N12 run on MgSc2Br6 [C2/m, monoclinic], ultrathin sheet, 1 layer finished: work function = 3.64 eV
PBEsol run on D022 VPt3, Hf incorporated on the vanadium sublattice, 1 in 9 finished: density of states within about 0.4 eV of the Fermi level = 0.924 states/eV per atom, spin polarisation near the Fermi level = 11.80 %, net spin moment of the cell = 2.614 μB, largest spin moment on one atom = 0.454 μB
WC run on MnFeAl2 [Fm-3m, cubic], (110) surface, 4.1 Å film finished: density of states within about 0.2 eV of the Fermi level = 0.632 states/eV per atom, spin polarisation near the Fermi level = -29.33 %, largest spin moment on one atom = 2.794 μB
r²SCAN run on Ti3Ni4 [R-3, rhombohedral], Be incorporated on the Ni sublattice (14-fold site), 1 in 16 finished: substitution energy = 0.40 eV
HISS run on Sr2Ru3O8 [C2/m, monoclinic], (110) surface, 10.8 Å film (remark: doubtful: this k-mesh is coarse for a metal) finished: ionization potential = 5.42 eV
PBEsol run on MgZn4Se5 [I-4] finished: elastic constant C13 = 50.83 GPa, elastic constant C33 = 81.76 GPa, elastic constant C44 = 34.23 GPa, Poisson's ratio (Hill average) = 0.321, longitudinal speed of sound in a polycrystal = 4.382 km/s, transverse speed of sound in a polycrystal = 2.249 km/s
HSE06 run on ferroelectric lithium metaniobate [R3c, rhombohedral], Re incorporated on the Nb sublattice, 1 in 8 finished: calculated widest gap near the Fermi level = 1.974 eV, calculated gap between filled and empty levels = 1.171 eV, net spin moment of the cell = 2 μB, largest spin moment on one atom = 1.606 μB [lab value: LiNbO3 (R3c): optical gap 3.72 eV (single crystal, undoped)]
BEEF-vdW run on Ru2IrCuAl2 [P4/mmm, tetragonal] finished: formation energy = -0.39 eV/atom
HSE06 run on CaSc2Pt3 [P4/mmm, tetragonal], Cd incorporated on the Ca sublattice, 1 in 4 finished: density of states within about 0.4 eV of the Fermi level = 0.399 states/eV per atom
PBEsol run on Y3RuAl3Sn2 [P31m, trigonal] finished: density of states within about 0.4 eV of the Fermi level = 0.391 states/eV per atom
LDA run on CrIr2Rh [Ama2, orthorhombic], (010) surface, 9.3 Å film finished: magnetic moment = 0.25 μB/atom
WC run on Sc4Pd2AuIn [R-3m, rhombohedral] finished: density of states within about 0.2 eV of the Fermi level = 0.763 states/eV per atom
r2SCAN+rVV10 run on CsRbCa2As2 [P4mm] finished: volume = 35.6 Å³/atom
HSE06 run on Y2CuSe [Cmcm, orthorhombic], (100) surface, 15.4 Å film finished: calculated band gap = 0.00 eV
B1WC run on Sc4Te3Se3 [C2, monoclinic] (remark: doubtful: it includes the strain energy of another functional's geometry) finished: energy of mixing from Sc2Te3 and Sc2Se3 in the R-3c structure = 34.62 meV/atom
WC run on cubic perovskite BaMoO3 [Pm-3m] finished: density of states within about 0.4 eV of the Fermi level = 0.411 states/eV per atom
r²SCAN run on TiTa3Co8 [P-4m2], Zr substituting for Ta (next to 12 Co and 4 Ta), 1 in 6 finished: lattice constant a = 4.776 Å, lattice constant c = 6.759 Å, mean distance from the doped site to its 16 nearest neighbours = 2.863 Å, change in volume per atom = 1.034 %
LDA run on Rh2InP [Pmmn], (100) surface, 7.1 Å film finished: density of states within about 0.2 eV of the Fermi level = 0.391 states/eV per atom
HSE06+D3 run on ZrTeS4 [C2/m, monoclinic], ultrathin sheet, 1 layer finished: mean distance to the nearest neighbour = 2.579 Å, height between the outermost atoms = 2.924 Å, lattice constant a = 3.710 Å, lattice constant b = 6.533 Å
r2SCAN+D3(BJ) run on ScTe3 [Cmcm, orthorhombic], ultrathin sheet, 2 layers finished: work function = 4.71 eV
OFR2 run on CaAg4P2 [P42/mnm], neutral Ag-on-Ca antisite, 28-atom cell finished: density of states within about 0.4 eV of the Fermi level = 0.209 states/eV per atom
HSE06 run on MgMoF5 [C2/c, monoclinic], Na incorporated on the Mg sublattice, 1 in 4 (remark: not the ground state) finished: calculated widest gap near the Fermi level = 2.436 eV, net spin moment of the cell = 11 μB, largest spin moment on one atom = 1.934 μB
PBEsol run on Ta3W4Mo [R3], neutral Mo vacancy, 32-atom cell, from the pure elements finished: formation energy = 3.70 eV
r2SCAN+D3(BJ)-ATM run on Sc5In3N8 [P4mm, tetragonal] finished: formation energy = -1.38 eV/atom